HSE06 hybrid DFT predicts that interstitial Mo in wurtzite GaN [P63mc] (net spin 0 μB at charge +4 and 1 μB at charge +3, in a metastable form at charge +3) (remark: from an extrapolated curve; such barriers missed their lab check, and real ones can be far lower) has a classical electron capture barrier at charge +4 from the configuration coordinate diagram of 0.40 eV. HSE06 hybrid DFT gives a hydrogen–nitrogen defect pair (H_i–N_i) in m-hafnium(IV) oxide (net spin 0 μB at charge +2 and 1 μB at charge +1, in a metastable form at charge +2) (remark: one charge is never the lowest (negative U); one vibration describes it poorly; from an extrapolated curve; such barriers missed their lab check, and real ones can be far lower) a classical electron capture barrier at charge +2 from the configuration coordinate diagram of 0.08 eV.